Calculated properties

(010) Pd3NiZn2 surface (#65), 6.3 Å film
functional: GGA-PBEsol
surface energy per unit area: 1.7 J/m2

MgAuZn2 (I-4m2), (100) surface, 12.2 Å film
functional: AM05
surface energy per unit area: 1.3 J/m2

(100) YPd2Sn2 surface (#129), 4.4 Å film
functional: PET-OMat-S (machine-learned potential)
surface energy per unit area: 0.7 J/m2

Ag4Cu5 (P-1), (001) surface, 5.8 Å film
functional: r²SCAN
surface energy per unit area: 1.2 J/m2

MgFe2 (P63/mmc), (10-10) surface, 12.4 Å film
functional: WC
remark: doubtful: it includes the strain energy of another functional's geometry
surface energy per unit area: 1.7 J/m2

(110) ordered Sr1.5Ca0.5Zn surface (#99), 10.9 Å film
functional: MACE-MPA-0 (machine-learned potential)
surface energy per unit area: 0.4 J/m2

Cd3Hg2S2Te3 (Cm), (010) surface, 8.8 Å film
functional: MS1
remark: doubtful: it includes the strain energy of another functional's geometry
surface energy per unit area: 0.2 J/m2

(11-20) ordered LiBaP0.5Sb0.5 surface (#187), 9.4 Å film
functional: DFT-LDA
remark: doubtful: it includes the strain energy of another functional's geometry
surface energy per unit area: 0.7 J/m2

(110) WSnS3Se surface (#44), 10.2 Å film
functional: GGA-PBEsol
surface energy per unit area: 0.3 J/m2

(010) Ca2AuGa surface (#38), 8.2 Å film
functional: HISS
remark: doubtful: it includes the strain energy of another functional's geometry
surface energy per unit area: 0.7 J/m2

Pt3Cu4 (C2/m), (100) surface, 10.4 Å film
functional: HSE12s
remark: doubtful: it includes the strain energy of another functional's geometry
surface energy per unit area: 1.5 J/m2

(10-10) Li2TeF6 surface (#162), 13.1 Å film
functional: r²SCAN
surface energy per unit area: 0.3 J/m2

(010) Hf2Mo3Si4 surface (#14), 10.0 Å film
functional: r2SCAN+SOC
surface energy per unit area: 2.4 J/m2

(100) CaZn2Si2 surface (#139), 6.3 Å film
functional: vdW-DF3-opt2
remark: doubtful: it includes the strain energy of another functional's geometry
surface energy per unit area: 1.0 J/m2

Na4SnSe4 (P-421c), (001) surface, 10.9 Å film
functional: r²SCAN
surface energy per unit area: 0.4 J/m2

(010) Pb3Sn2S2Te3 surface (#8), 6.5 Å film
functional: r²SCAN
remark: doubtful: it includes the strain energy of another functional's geometry
surface energy per unit area: 0.4 J/m2